According to r²SCAN+rVV10, Sc2Hf5O13 (P-1) has a magnetization M of 0.00 μB per atom.
According to r²SCAN+rVV10, monoclinic H<sub>4</sub>Si<sub>3</sub>O<sub>4</sub> (P2<sub>1</sub>) has a volume of 12.0 Å^3/atom.